Crystal & Symmetry & System & observed & Method & Remark & Result \\
\hline
tetragonal BeHgGeTe$_{4}$ & I-4, no. 82 & - & - & HSE06 & without LO-TO splitting & highest-frequency Γ mode without LO–TO splitting 453 cm^-1 \\
hexagonal Zr$_{6}$BSi$_{2}$ & P-62m, no. 189 & - & - & r²SCAN & - & electrical resistivity at 300 K 65.1 μΩ cm \\
rhombohedral BaPbF$_{6}$ & R-3, no. 148 & - & - & HSE12s & - & theoretical lowest direct bandgap 6.007 eV \\
TiSnS2Se2 & Pm & at 2 GPa & - & optB88-vdW & - & density of states N(E) averaged over approximately E$_{F}$ ± 0.2 eV 0.270 states/eV per atom \\
cubic ordered Ta$_{0.5}$Nb$_{0.5}$ & Fd-3m, no. 227 & - & - & r2SCAN+rVV10 & - & formation energy 0.00 eV/atom \\
monoclinic Ta$_{5}$W & C2/m, no. 12 & - & - & r²SCAN & - & density of states N(E) averaged over approximately E$_{F}$ ± 0.4 eV 1.089 states/eV per atom \\
MgTiZnPt & F-43m & - & - & PBEsol+DMFT & - & theoretical electronic band gap 0.00 eV \\
monoclinic LaThSe$_{4}$Cl$_{4}$ & C2, no. 5 & - & - & r2SCAN+D3(BJ) & - & density of states N(E) averaged over approximately E$_{F}$ ± 0.4 eV 0.128 states/eV per atom; ω$_{max}$(Γ) of the simulation cell 315.5 cm^-1 \\
tetragonal Ti$_{3}$Cu$_{2}$ & I4/mmm, no. 139 & at 8 GPa & - & r²SCAN & - & lattice constant a 3.026 Å; unit-cell parameter c 15.24 Å; crystallographic density D$_{x}$ 6.440 g/cm³; nearest-neighbor distance averaged over all atoms 2.577 Å; distance from copper to the closest atom in its first coordination shell 2.487 Å; first-shell Cu bond distance (max.) 3.177 Å \\
trigonal Ba$_{3}$FeBi$_{2}$O$_{9}$ & P-3m1, no. 164 & - & - & PBEsol+SOC & - & density of states N(E) averaged over approximately E$_{F}$ ± 0.4 eV 0.145 states/eV per atom; largest local magnetic moment (spin contribution) 3.523 Bohr magnetons; largest orbital moment magnitude on any atom 0.037 Bohr magnetons \\
Ag2HgSiSe4 & I-42m & - & - & HSE06 & - & theoretical lowest direct bandgap 0.997 eV \\
tetragonal AlN & P4$_{2}$/mnm, no. 136 & - & AlN (wurtzite, P63mc): band gap 6.0 eV (300 K) & MS2 & - & theoretical electronic band gap 4.22 eV \\
InGa3AlP5 & Cm & - & - & r²SCAN & - & average high-frequency dielectric constant 9.020; directionally averaged long-wavelength refractive index 3.003 \\
tetragonal LaOsSi$_{3}$ & I4mm, no. 107 & - & - & PET-MAD-S 1.6 (machine-learned potential) & - & volume 18.4 A^3/atom \\
tetragonal Ru$_{2}$NiGa$_{3}$ & P4/mmm, no. 123 & - & - & PET-OMat-S (machine-learned potential) & - & volume 13.4 A^3/atom \\
monoclinic Na$_{2}$TiCrS$_{4}$ & P2/m, no. 10 & on the lattice of Na2TiCrSe4 & - & optB88-vdW & - & magnetic moment per atom 0.50 μB/atom \\
Mg4RhNi & I422 & - & - & OFR2 & - & volume 17.3 A^3/atom \\
Zr2Se & P63/mmc & +1% biaxial strain in the (11-20) plane & - & GFN1-xTB (tight binding) & doubtful: it relaxed to a cell whose proportions differ from the given one's by over 8% & lowest optical-branch frequency at the BZ center (negative for an imaginary mode) 30.22 cm^-1 \\
ScInAl2N4 & P-4m2 & +1.2% biaxial strain in the (100) plane & - & r²SCAN & - & volume 12.8 A^3/atom \\
Al3P2Bi & P-4m2 & - & - & r²SCAN & - & m$_{e}$* 0.41 mₑ \\
CsKS & P42/mmc & - & - & PBEsol+D3(BJ) & - & theoretical electronic band gap 1.79 eV \\
monoclinic Al$_{4}$S$_{4}$TeSe & Cm, no. 8 & -4.5% biaxial strain in the (100) plane & - & r2SCAN+D3(BJ) & - & cell parameter along the b axis 3.452 Å; unit-cell parameter c 5.796 Å; crystallographic density D$_{x}$ 3.401 g/cm³; nearest-neighbor distance averaged over all atoms 2.274 Å; distance from sulfur to the closest atom in its first coordination shell 2.174 Å; first-shell S bond distance (max.) 2.375 Å \\
Ti2VMoN2 & Imm2 & -3% uniaxial strain along [001] & - & HISS+SOC & - & theoretical electronic band gap 0.00 eV \\
trigonal Cs$_{2}$YLuS$_{4}$ & P-3m1, no. 164 & - & - & r2SCAN+D3(BJ)-ATM & - & formation energy -2.21 eV/atom \\